Compound, Case, Functional, Remark, Result
amorphous HfO2 with 6.7 OH per nm², "surface O atom (bonded to 2 H and Hf; donating 2 H bonds to O; 2.9 Å below the adsorbate-free surface's top heavy atom) beside reacted BuPO3H2 (split into C4H10O3P (on Hf) and H (on O)), coverage 0.42 per nm²", PBEsol ΔSCF on r2SCAN+rVV10 geometries, "its lab check passed, but had no case like this; one small patch, and a learned potential made the glass; other products may be lower", binding energy E_b of the oxygen 1s level with respect to the vacuum level of the surface without adsorbates (calibrated to one measured line) 536.80 eV; O 1s binding energy shift relative to the substrate peak 2.29 eV
TiN(001)/monoclinic HfO₂(010)/TiN(001) capacitor, O atom (bonded to 1 Si at 1.61 Å and 1 Hf at 2.00 Å with an angle of 141°; bonded to the added Si; 4.1 Å into the monoclinic HfO2(010) from the electrode's outer plane) at Si on Hf's site (3.1 Å into the monoclinic HfO2(010) from the electrode's outer plane) in a stack, r2SCAN ΔSCF, "atoms' shifts narrowly missed their lab check; one small model of the interface; the stack has a lower, rebuilt form; includes a wider rearrangement of the stack; the oxide's binding energies are probably too high", "O 1s CEBE (zero at E_F, scale calibrated to one measured line) 532.13 eV"
hydroxylated (1̄11) surface of monoclinic ZrO₂ with 4.5 bridging OH groups per nm², "surface O atom (bonded to 3 Zr, and to Zr of the adsorbate; 0.9 Å below the adsorbate-free surface's top heavy atom) beside the adsorbed product of the step O-H* + O-Zr(C5H5)(NMe2)2* → (O)2Zr(C5H5)(NMe2)* + HNMe2 (earlier: ZrCp(NMe2)3 binds at O-H and loses NMe2 as HNMe2), surface coverage 0.75 nm⁻²", HSE06 ΔSCF on r2SCAN+rVV10 geometries, "its lab check passed, but had no case like this; the product may have lower forms", binding energy E_b of the oxygen 1s level with respect to the vacuum level of the surface without adsorbates (calibrated to one measured line) 534.35 eV; O 1s binding energy shift relative to the substrate peak -0.28 eV
"amorphous SiO₂ surface with OSiMe3 and OH densities of 2.1 and 2.1 nm⁻², respectively", "O atom (in C5H10O2; bonded to H and C; donating an H bond to O) of reacted tBuCOOH (turned into C6H13O2 (with CH3 from the slab, on Si)), surface coverage 0.69 nm⁻²", r2SCAN ΔSCF on r2SCAN+rVV10 geometries, "its lab check passed, but had no case like this; one small patch, and a learned potential made the glass; the surface is metastable, as it has a lower form; other products may be lower", "binding energy E_b of the oxygen 1s level with respect to the vacuum level of the surface without adsorbates (calibrated to one measured line) 537.10 eV; O 1s binding energy shift relative to the substrate peak -0.48 eV; O 1s XPS shift due to initial-state effects, measured from the substrate's own peak -0.76 eV; core-hole screening contribution to the O 1s BE shift relative to the substrate signal 0.28 eV"
a-Ta₂O₅ with OH coverage of 4.7 nm⁻², "surface O atom (bonded to H and Ta, and to Ta of the adsorbate; level with the adsorbate-free surface's top heavy atom) beside the adsorbed product of the step O-H* + O-Ta(NMe2)4* → (O)2Ta(NMe2)3* + HNMe2 (earlier: Ta(NMe2)5 binds at O-H and loses NMe2 as HNMe2), surface coverage 0.79 nm⁻²", r2SCAN ΔSCF on r2SCAN+rVV10 geometries, "its lab check passed, but had no case like this; one small patch, and a learned potential made the glass; the surface is metastable, as it has a lower form; the product may have lower forms", "binding energy E_b of the oxygen 1s level with respect to the vacuum level of the surface without adsorbates (calibrated to one measured line) 537.07 eV; O 1s binding energy shift relative to the substrate peak 1.84 eV; O 1s XPS shift due to initial-state effects, measured from the substrate's own peak 0.75 eV; core-hole screening contribution to the O 1s BE shift relative to the substrate signal 1.09 eV"
Ge(100)-(2×1) with one OH and one H coadsorbed on each dimer in a non-alternating arrangement along the row, "surface O atom (bonded to H and Ge, and to Al of the adsorbate; level with the adsorbate-free surface's top heavy atom) beside the adsorbed product of the step O-H* + AlMe3 → O-AlMe2* + CH4, surface coverage 0.78 nm⁻²", HSE06 ΔSCF on r2SCAN+rVV10 geometries, "its lab check passed, but had no case like this; the product may have lower forms", binding energy E_b of the oxygen 1s level with respect to the vacuum level of the surface without adsorbates (calibrated to one measured line) 537.23 eV
"hydroxylated wurtzite ZnO(0001), with 5.6 bridging OH per nm²", "O atom (bonded to C; accepting an H bond from O) of intact adsorbed acetylacetone (enol), coverage 0.92 per nm²", r2SCAN ΔSCF on r2SCAN+rVV10 geometries, "the slab has an unscreened polarization field; the slab's own field lowers the top's lines by roughly 0.2 eV against the substrate's; at best metastable, as a reacted form is lower; a bond of the surface opens", "binding energy E_b of the oxygen 1s level with respect to the vacuum level of the surface without adsorbates (calibrated to one measured line) 534.61 eV; O 1s binding energy shift relative to the substrate peak 1.34 eV; O 1s XPS shift due to initial-state effects, measured from the substrate's own peak 0.55 eV"
hydroxylated h-La₂O₃(0001) with 10.0 OH nm⁻², "surface O atom (bonded to 2 La, and to Zr of the adsorbate; 0.1 Å below the adsorbate-free surface's top heavy atom; one of 2 alike) beside the adsorbed product of the step O-H* + O-Zr(NMe2)3* → (O)2Zr(NMe2)2* + HNMe2 (earlier: Zr(NMe2)4 binds at O-H and loses NMe2 as HNMe2), surface coverage 0.83 nm⁻²", r2SCAN ΔSCF on r2SCAN+rVV10 geometries, "its lab check passed, but had no case like this; one of several forms of this termination; the surface is metastable, as it has a lower form; the product may have lower forms; a little less sure, as it converged slowly", binding energy E_b of the oxygen 1s level with respect to the vacuum level of the surface without adsorbates (calibrated to one measured line) 532.45 eV
"(100) surface of Si₀.₅Ge₀.₅ with each dimer capped by OH at silicon and H at germanium, the groups alternating sides along the row", "surface O atom (bonded to Si, and to W of the adsorbate; 0.1 Å below the adsorbate-free surface's top heavy atom) beside the adsorbed product of the step O-H* + WF6 → O-WF5* + HF, surface coverage 0.82 nm⁻²", r2SCAN ΔSCF on r2SCAN+rVV10 geometries, "its lab check passed, but had no case like this; one random arrangement of the alloy; the product may have lower forms; less sure, as electrons probably drifted into a level that the hole pulls down", binding energy E_b of the oxygen 1s level with respect to the vacuum level of the surface without adsorbates (calibrated to one measured line) 536.43 eV
bare bixbyite In2O3(111), "surface O atom (bonded to In, and to W of the adsorbate; 1.0 Å above the adsorbate-free surface's top heavy atom) beside reacted WF6 (split into F5W (on In and O) and F (on In)), coverage 0.56 per nm²", HSE06 ΔSCF on r2SCAN+rVV10 geometries, "its lab check passed, but had no case like this; other products may be lower; less sure, as electrons probably drifted into a level that the hole pulls down", binding energy E_b of the oxygen 1s level with respect to the vacuum level of the surface without adsorbates (calibrated to one measured line) 537.17 eV; O 1s binding energy shift relative to the substrate peak 2.27 eV
clean C54-TiSi₂(001) slab, "O atom (bonded to C and Ti; one of 2 alike) of intact adsorbed Ti(OiPr)4, surface coverage 0.64 nm⁻²", PBEsol ΔSCF on r2SCAN+rVV10 geometries, "its lab check passed, but had no case like this; the thin slab distorts; the surface is metastable, as it has a lower form", "binding energy of the O 1s photoemission line (zero at the Fermi level, calibrated using one measured line) 530.95 eV"
hydroxyl-covered MgO(111) bearing 13.1 bridge-bonded OH per nm², "surface O atom (bonded to H and 2 Mg, and to Si of the adsorbate; donating an H bond to Cl; 0.3 Å above the adsorbate-free surface's top heavy atom; one of 2 alike) beside reacted SiH2Cl2 (split into SiH2 (on O) and 2 × Cl (with no bond to the surface)), surface coverage 1.09 nm⁻²", HSE06 ΔSCF on r2SCAN+rVV10 geometries, "its lab check passed, but had no case like this; other products may be lower", binding energy E_b of the oxygen 1s level with respect to the vacuum level of the surface without adsorbates (calibrated to one measured line) 534.87 eV; O 1s binding energy shift relative to the substrate peak 2.79 eV
"TiO₂(001) (anatase, hydroxylated, terminal OH at 4.7 nm⁻²)", "surface O atom (bonded to 2 Ti, and to Zr of the adsorbate; 1.3 Å below the adsorbate-free surface's top heavy atom; one of 2 alike) beside the adsorbed product of the step O-H* + Zr(NMe2)4 → O-Zr(NMe2)3* + HNMe2, surface coverage 0.78 nm⁻²", r2SCAN ΔSCF on r2SCAN+rVV10 geometries, "its lab check passed, but had no case like this; the real surface's full reconstruction is left out; the product may have lower forms", "binding energy E_b of the oxygen 1s level with respect to the vacuum level of the surface without adsorbates (calibrated to one measured line) 535.46 eV; O 1s binding energy shift relative to the substrate peak -0.20 eV; O 1s XPS shift due to initial-state effects, measured from the substrate's own peak -0.30 eV; core-hole screening contribution to the O 1s BE shift relative to the substrate signal 0.10 eV"
clean Cu(100), "O atom (bonded to H and C, and to 2 Cu of the surface) of intact adsorbed iPrOH, surface coverage 0.99 nm⁻²", r2SCAN ΔSCF on r2SCAN+rVV10 geometries, -, "binding energy of the O 1s photoemission line (zero at the Fermi level, calibrated using one measured line) 533.37 eV"
amorphous Al2O3 with 7.2 OH per nm², "surface O atom (bonded to 2 Al, and to Zn of the adsorbate; 2.2 Å below the adsorbate-free surface's top heavy atom) beside the adsorbed product of the step O-H* + ZnEt2 → O-ZnEt* + C2H6, coverage 0.90 per nm²", PBEsol ΔSCF on r2SCAN+rVV10 geometries, "its lab check passed, but had no case like this; one small patch, and a learned potential made the glass; the surface is metastable, as it has a lower form; the product may have lower forms", binding energy E_b of the oxygen 1s level with respect to the vacuum level of the surface without adsorbates (calibrated to one measured line) 536.17 eV; O 1s binding energy shift relative to the substrate peak 0.13 eV
a-InGaZnO₄ with OH coverage of 6.9 nm⁻², "surface O atom (bonded to Ga, and to Ti of the adsorbate; 0.3 Å below the adsorbate-free surface's top heavy atom; one of 2 alike) beside the adsorbed product of the step O-H* + O-Ti(OiPr)3* → (O)2Ti(OiPr)2* + iPrOH (earlier: Ti(OiPr)4 binds at O-H and loses OiPr as iPrOH), surface coverage 0.86 nm⁻²", r2SCAN ΔSCF on r2SCAN+rVV10 geometries, "its lab check passed, but had no case like this; one small patch, and a learned potential made the glass; the surface is metastable, as it has a lower form; the product may have lower forms", "binding energy E_b of the oxygen 1s level with respect to the vacuum level of the surface without adsorbates (calibrated to one measured line) 535.08 eV; O 1s binding energy shift relative to the substrate peak 0.53 eV; O 1s XPS shift due to initial-state effects, measured from the substrate's own peak 0.18 eV; core-hole screening contribution to the O 1s BE shift relative to the substrate signal 0.35 eV"
Mo(110)/a-Al₂O₃/Mo(110) (+6.2 O/nm²), O atom (bonded to 1 Al at 1.76 Å and 2 Mo at 2.06 to 2.10 Å; 3.6 Å from the defect's centre; 1.9 Å into the amorphous Al2O3 from the electrode's outer plane) at interstitial C (in the electrode's outer plane) in a stack, r2SCAN ΔSCF, "atoms' shifts narrowly missed their lab check; one small model of the interface; the stack has a lower, rebuilt form; includes a wider rearrangement of the stack; the oxide's binding energies are probably too high", "O 1s CEBE (zero at E_F, scale calibrated to one measured line) 530.23 eV"
monoclinic HfO2(010) between Mo(110) electrodes, O atom (bonded to 4 Hf at 2.10 to 2.33 Å; 2.4 Å from the defect's centre; 4.1 Å into the monoclinic HfO2(010) from the electrode's outer plane) at H on O's site (1.8 Å into the monoclinic HfO2(010) from the electrode's outer plane) in a stack, PBEsol ΔSCF on r2SCAN geometries, atoms' shifts narrowly missed their lab check; one small model of the interface; atoms move off their sites; the oxide's binding energies are probably too high, "O 1s CEBE (zero at E_F, scale calibrated to one measured line) 531.30 eV"
clean Mo(110), "O atom (bonded to C, and to Mo of the surface; one of 2 alike) of intact adsorbed dicobalt hexacarbonyl tert-butylacetylene, surface coverage 0.65 nm⁻²", r2SCAN ΔSCF on r2SCAN+rVV10 geometries, "its lab check passed, but had no case like this; partly dissociated, with a bond stretched by over 18%", "binding energy of the O 1s photoemission line (zero at the Fermi level, calibrated using one measured line) 530.71 eV"
hydroxylated β-Ga₂O₃(010) surface with 5.8 terminal and 5.8 bridging OH groups per nm², "O atom (in C4H10GaO3; bonded to C and O) of the adsorbed product of the step O-GaEt2* + O3 → O-GaEt(CH2CH2-OOOH)* (earlier: GaEt3 binds at O-H and loses Et as C2H6), surface coverage 0.73 nm⁻²", PBEsol ΔSCF on r2SCAN+rVV10 geometries, "its lab check passed, but had no case like this; the product may have lower forms; less sure, as electrons probably drifted into a level that the hole pulls down", binding energy E_b of the oxygen 1s level with respect to the vacuum level of the surface without adsorbates (calibrated to one measured line) 538.54 eV; O 1s binding energy shift relative to the substrate peak 2.77 eV
W(110)/a-SiO₂/W(110) (+1.8 O/nm²), O atom (bonded to 1 Si at 1.64 Å and 2 W at 2.05 to 2.24 Å; 2.1 Å from the defect's centre; 1.3 Å outside the electrode's outer plane) at a W vacancy (in the electrode's outer plane) in a stack, LAK ΔSCF on r2SCAN geometries, "atoms' shifts narrowly missed their lab check; one small model of the interface; the stack has a lower, rebuilt form; the oxide's binding energies are probably too high", "O 1s CEBE (zero at E_F, scale calibrated to one measured line) 531.61 eV"
clean Co(0001), "O atom (in CO; bonded to C) of reacted COS (split into CO (on Co) and S (on Co)), surface coverage 1.19 nm⁻²", r2SCAN ΔSCF on r2SCAN+rVV10 geometries, "its lab check passed, but had no case like this; other products may be lower", "binding energy of the O 1s photoemission line (zero at the Fermi level, calibrated using one measured line) 530.76 eV"
"W(110), with half a layer of O in threefold hollows (2×1)", "surface O atom (bonded to 3 W, and to Si of the adsorbate; 0.2 Å above the adsorbate-free surface's top heavy atom) beside reacted SiMe3Cl (split into C3H9Si (on O) and Cl (on W)), coverage 0.88 per nm²", r2SCAN ΔSCF on r2SCAN+rVV10 geometries, "its lab check passed, but had no case like this; other products may be lower", "binding energy of the O 1s photoemission line (zero at the Fermi level, calibrated using one measured line) 531.67 eV"
4H-SiC slab with a bare (112̄0) face, "O atom (bonded to H and C) of intact adsorbed acetylacetone (enol), surface coverage 0.93 nm⁻²", PBEsol ΔSCF on r2SCAN+rVV10 geometries, "at best metastable, as a reacted form is lower", binding energy E_b of the oxygen 1s level with respect to the vacuum level of the surface without adsorbates (calibrated to one measured line) 537.03 eV
diamond(111):H with one H bonded to every top-layer C, "O atom (in ClMoO2; bonded to Mo; one of 2 alike) of the adsorbed product of the step C-H* + MoO2Cl2 → C-MoO2Cl* + HCl, surface coverage 1.14 nm⁻²", HSE06 ΔSCF on r2SCAN+rVV10 geometries, "its lab check passed, but had no case like this; the product may have lower forms; less sure, as electrons probably drifted into a level that the hole pulls down", binding energy E_b of the oxygen 1s level with respect to the vacuum level of the surface without adsorbates (calibrated to one measured line) 535.11 eV
bare GaN(10-10), "O atom (bonded to C, and to Ga of the surface; one of 2 alike) of intact adsorbed CO2, coverage 1.01 per nm²", r2SCAN ΔSCF on r2SCAN+rVV10 geometries, "its lab check passed, but had no case like this", binding energy E_b of the oxygen 1s level with respect to the vacuum level of the surface without adsorbates (calibrated to one measured line) 536.53 eV